SCAN predicts that SrCoAsO2 (space group P4/mmm) has a density of states within about 0.2 eV of the Fermi level of 0.610 states/eV per atom, a spin polarisation near the Fermi level of -15.87 % and a largest spin moment on one atom of 1.895 μB. DFT-LDA predicts that Y2Se3 (space group R-3m) has a computed band gap of 1.5 eV.